First-principles data

Within r2SCAN, V$_5$Ge$_3$B (#193) is found to have an ω$_p$ of 1.49 eV, a √⟨v_F²⟩ of 1.52 ×10⁵ m/s, a ρ·λ of 36.4 ×10⁻¹⁶ Ω m², an ω$_p$,min of 1.42 eV, a ħω_p (max) of 1.63 eV and a resistivity–mean free path product along the best axis of 29.9 ×10⁻¹⁶ Ω m².
Y3S4 (I4/mmm) was studied in r2SCAN, where its ω$_p$ equals 3.69 eV, its √⟨v_F²⟩ equals 7.28 ×10⁵ m/s, its ρ·λ equals 26.8 ×10⁻¹⁶ Ω m², its ω$_p$,min equals 3.01 eV, its ħω_p (max) equals 3.98 eV and its resistivity–mean free path product along the best axis equals 24.0 ×10⁻¹⁶ Ω m².
Zn$_7$Au$_4$Mn (#2) was studied in r2SCAN, where its ω$_p$ equals 4.12 eV, its √⟨v_F²⟩ equals 5.95 ×10⁵ m/s, its ρ·λ equals 18.9 ×10⁻¹⁶ Ω m², its ω$_p$,min equals 3.67 eV, its ħω_p (max) equals 4.60 eV and its resistivity–mean free path product along the best axis equals 15.8 ×10⁻¹⁶ Ω m².
Within r2SCAN, In$_2$AgLa (#139) is found to have an ω$_p$ of 4.08 eV, a √⟨v_F²⟩ of 6.43 ×10⁵ m/s, a ρ·λ of 20.1 ×10⁻¹⁶ Ω m², an ω$_p$,min of 3.26 eV, a ħω_p (max) of 4.44 eV and a resistivity–mean free path product along the best axis of 17.4 ×10⁻¹⁶ Ω m².
Ga$_2$Ni$_3$La (#191) was studied in r2SCAN, where its ω$_p$ equals 3.84 eV, its √⟨v_F²⟩ equals 4.15 ×10⁵ m/s, its ρ·λ equals 14.8 ×10⁻¹⁶ Ω m², its ω$_p$,min equals 2.51 eV, its ħω_p (max) equals 5.62 eV and its resistivity–mean free path product along the best axis equals 7.42 ×10⁻¹⁶ Ω m².
Sc2Ru2C3 (C2/m) was studied in r2SCAN, where its ω$_p$ equals 3.54 eV, its √⟨v_F²⟩ equals 3.69 ×10⁵ m/s, its ρ·λ equals 16.1 ×10⁻¹⁶ Ω m², its ω$_p$,min equals 2.75 eV, its ħω_p (max) equals 3.89 eV and its resistivity–mean free path product along the best axis equals 13.0 ×10⁻¹⁶ Ω m².
CuP$_4$ (#14) was studied in r2SCAN, where its ω$_p$ equals 3.00 eV, its √⟨v_F²⟩ equals 4.35 ×10⁵ m/s, its ρ·λ equals 25.8 ×10⁻¹⁶ Ω m², its ω$_p$,min equals 2.76 eV, its ħω_p (max) equals 3.26 eV and its resistivity–mean free path product along the best axis equals 22.7 ×10⁻¹⁶ Ω m².
Within r2SCAN, CdAgLa (#187) is found to have an ω$_p$ of 3.99 eV, a √⟨v_F²⟩ of 5.33 ×10⁵ m/s, a ρ·λ of 18.7 ×10⁻¹⁶ Ω m², an ω$_p$,min of 3.51 eV, a ħω_p (max) of 4.21 eV and a resistivity–mean free path product along the best axis of 18.2 ×10⁻¹⁶ Ω m².